Calculated properties

With DFT-r2SCAN, we obtain for RhP (rhodium monophosphide) [Pnma, No. 62] an electric field gradient Vzz at Rh of -0.82 ×10²¹ V/m², an EFG asymmetry (Rh) of 0.20, an electric field gradient Vzz at P of 4.38 ×10²¹ V/m² and an EFG asymmetry (P) of 0.92.